DFT results

- TiN(111) surface with every next-layer N site occupied by NH, reaction N-H* + AlMe3 → N-AlMe2* + CH4 (first ligand exchange), 0.93 nm² surface cell: r2SCAN+rVV10 r(Al-N), bond formed, in the product geometry 1.91 Å